Within ωB97M-V//PBE0-D3(BJ) in PySCF, the gas-phase reaction InH2(NCO) → InH + HNCO (remark: not checked against measurements) is found to have a reaction enthalpy at 298 K of 77.8 kJ/mol. An In atom (bonded to 6 O; 3.16 Å from the defect) at interstitial H (charge +1; as a hydroxyl; nearest metals Zn at 2.3 Å, Ga at 2.4 Å, Zn at 2.4 Å, In at 2.6 Å and Zn at 2.7 Å) in amorphous InGaZnO4 (cooled at 3 K/ps) was studied in LAK on r2SCAN geometries (remark: such values missed their lab check, which had only other elements; a learned potential made the glass), where its ¹¹⁵In C_Q equals 225 MHz. Within r²SCAN, dibarium nitride (#166) (crystal structure from r2SCAN) (remark: without dispersion, so weakly bound layers or chains may lie too far apart) is found to have a ballistic conductance per unit area across the (0001) plane of 0.0605 ×10¹⁵ S/m², a ballistic conductance per unit area across the (101̄0) plane of 0.230 ×10¹⁵ S/m², a ballistic conductance per unit area across the (112̄0) plane of 0.242 ×10¹⁵ S/m² and a ballistic conductance per unit area across the (101̄1) plane of 0.229 ×10¹⁵ S/m². dissociative ionization of gaseous CaI₂ into CaI + I⁺ + 2 e⁻ by electron impact was studied in B2GP-PLYP-D3(BJ)//ωB97X-D3(BJ) (remark: not checked against measurements), where its reaction threshold energy from thermochemistry at 0 K equals 13.82 eV.